DFT results

[LDA on r2SCAN+rVV10 geometries] Mo(110)/wz-Al0.67Sc0.33N(0001)/Mo(110) heterostructure under short-circuit conditions, 8 cation planes thick, ordered alloy with zigzag chains of the rarer cation, bcc Mo strained to fit the film, abrupt single-domain model, with Sc in place of all the outermost cations at its top interface, polarized toward the top interface (remark: not checked against measurements): shift in the top-electrode electron injection barrier, referenced to the stoichiometric interface = 0.74 eV
[RPBE on r2SCAN+rVV10 geometries] MFM capacitor at V = 0 (film: Pca21 Hf0.5Zr0.5O2 (001), both electrodes: Mo (110)), film 8 cation planes thick, ordered alloy, bcc Mo coherently strained to the film, abrupt single-domain model, polarization relative to cubic fluorite, V for every outermost cation and 1/2 O added per outermost cation at the top interface, polarized away from the top interface (remark: not checked against measurements; sensitive to spin): shift in the top-electrode electron injection barrier, referenced to the stoichiometric interface = 0.58 eV
[TASK on r2SCAN+rVV10 geometries] MFM capacitor at V = 0 (film: Pca21 HfO2 (111), both electrodes: Ru (0001)), 6 cation planes thick, hcp Ru strained to fit the film, abrupt single-domain model, polarization counted from cubic fluorite, with 1/2 F added for each outermost cation at its top interface, polarized toward the top interface (remark: not checked against measurements): shift in the top-electrode electron injection barrier, referenced to the stoichiometric interface = -0.06 eV
[LDA on r2SCAN+rVV10 geometries] a shorted capacitor of polar (Pca21) HfO2 (001) between W(110) electrodes, 8 cation planes thick, bcc W strained to fit the film, abrupt single-domain model, polarization counted from cubic fluorite, with 1/2 N added for each outermost cation at its top interface, polarized away from the top interface (remark: not checked against measurements): shift in the top-electrode electron injection barrier, referenced to the stoichiometric interface = 0.09 eV
[LDA on r2SCAN+rVV10 geometries] a shorted capacitor of polar (Pca21) Hf0.5Zr0.5O2 (001) between Si-ended CoSi2(001) electrodes, 8 cation planes thick, ordered alloy, fluorite-type CoSi2 strained to fit the film, abrupt single-domain model, polarization counted from cubic fluorite, with 1/2 H added for each outermost cation at its top interface, polarized away from the top interface (remark: not checked against measurements; the electrode is strained by up to 5.1%): shift in the top-electrode electron injection barrier, referenced to the stoichiometric interface = -0.17 eV
[TASK on r2SCAN+rVV10 geometries] MFM capacitor at V = 0 (film: Pca21 ZrO2 (001), both electrodes: Mo (110)), 8 cation planes thick, bcc Mo strained to fit the film, abrupt single-domain model, polarization counted from cubic fluorite, with 1/2 O added and 1/2 H added for each outermost cation at its top interface, polarized away from the top interface (remark: not checked against measurements): shift in the top-electrode electron injection barrier, referenced to the stoichiometric interface = -0.15 eV
[RPBE on r2SCAN+rVV10 geometries] a shorted capacitor of polar (Pca21) ZrO2 (111) between Ru(0001) electrodes, 6 cation planes thick, hcp Ru strained to fit the film, abrupt single-domain model, polarization counted from cubic fluorite, with 1/2 N added for each outermost cation at its top interface, polarized away from the top interface (remark: not checked against measurements): shift in the top-electrode electron injection barrier, referenced to the stoichiometric interface = 0.25 eV
[r2SCAN+rVV10] shorted metal-ferroelectric-metal structure of Pca2_1 Hf0.5Zr0.5O2(001) with Ti-terminated TiN(111) as top and bottom electrodes, 8-cation-plane film, ordered alloy, TiN (rock salt) strained in-plane to the film, abrupt interfaces, single domain, P referenced to cubic fluorite, top interface short of 1/2 O per outermost cation, P pointing toward the top interface (remark: not checked against measurements; the film became distorted at an interface; the reference film became distorted at an interface): shift in the top-electrode electron injection barrier, referenced to the stoichiometric interface = 0.07 eV